DFT results

Q: What does r2SCAN meta-GGA give for Mg4NiGe [Cmce]?
A: The E_form is -0.19 eV per atom.

Task: estimate the r2SCAN meta-GGA result for MgNbB4 (011) [Immm].
Answer: surface energy 2.54 J m⁻²

Q: What does derived from AMSET without the carriers' screening of phonons (r2SCAN's bands fitted to HSE06's, with spin-orbit coupling), and from the phonons' Boltzmann equation (r2SCAN+rVV10) give for BaCdPbP2 [R-3m] (temperature: 300)?
A: The peak p-type ZT at 600 K with the lattice thermal conductivity scaled from 300 K is 0.31.

Task: estimate the r2SCAN meta-GGA result for Y4GaSe3 [Cmcm] (spin-orbit: if heavy).
Answer: smallest principal value of the phonon-limited resistivity tensor at room temperature 40.90 micro-ohm cm, ratio of the resistivity along the least conductive direction to that along the most conductive 2.32, phonon-limited resistivity at 77 K from the Ziman formula (r2SCAN, including any spin-orbit correction) 11.14 micro-ohm cm, phonon-limited TCR at room temperature (r2SCAN, including any SOC correction) 0.347 % per K, electron Drude lifetime τ_D at room temperature from r2SCAN, with spin–orbit correction if any 5.6 fs and ħω_p (r2SCAN, incl. any SOC correction) 3.95 eV

Q: What does r2SCAN+rVV10 give for BaSn5S6 (110) [Pmn2_1]?
A: The surface energy is 0.54 J m⁻².

Task: estimate the r2SCAN, of the electrons alone, at long wavelengths result for AlN (aluminium nitride) [I-43d].
Answer: n_max − n_min 0.000 and index of refraction 2.227
In the lab, AlN (phase not stated) shows a refractive index of 2.2 (single crystal, approximate, nearly constant over 400-600 nm).

Q: What does r2SCAN meta-GGA give for Be2Ga2SnO7 [Cmc2_1]?
A: The magnetization M is 0.00 μB/atom.

Q: What does r2SCAN meta-GGA give for YTc2 [Pnnm]?
A: The magnetization M is 0.00 μB/atom.

Task: estimate the optB86b-vdW result for Ba7O6 [I4/mmm].
Answer: calculated bandgap 0.00 eV

Q: What does G0W0@r2SCAN give for SiC (carborundum) [R-3]?
A: The G0W0-corrected r2SCAN minimum direct band gap is 4.38 eV and the ΔE_g (direct minus fundamental, G0W0 from r²SCAN) is 0.11 eV.
As measured, SiC (cubic, F-43m) has a smallest direct gap of 6.0 eV (300 K).

Task: estimate the r2SCAN+U result for Na6Mg3CrSi2O12 [P1].
Answer: density 2.75 g cm⁻³ and energy above the lowest-energy combination of other phases 34 meV/atom

Q: What does r2SCAN+U give for Ba2Mn2TiSi2O9(PO4) [P-1]?
A: The E_form is -2.97 eV per atom.

Task: estimate the r2SCAN meta-GGA result for the (100) facet of GeS2 (germanium disulphide) [I-42d].
Answer: surface energy 0.53 J m⁻²

Q: What does r2SCAN meta-GGA give for Li2Cu9NiGa4S16 [Pm]?
A: The E_form is -0.61 eV per atom.

Q: What does vdW-DF-cx give for K2HfReO6 [Fm-3m]?
A: The calculated bandgap is 0.00 eV.

Q: What does r2SCAN meta-GGA give for Ti2Ta2O9 [Cmcm]?
A: The magnetization M is 0.00 μB/atom.